| formula | space group | case | method | highest power factor over relaxation time (300 K) [×10¹⁰ W/(m K² s)] | highest power factor over relaxation time (600 K) [×10¹⁰ W/(m K² s)] | highest power factor over relaxation time (900 K) [×10¹⁰ W/(m K² s)] |
|---|---|---|---|---|---|---|
| Ba₂Bi₂S₅ | C2/m, #12 | free holes | HSE06 + SOC | 26 | 62 | 89 |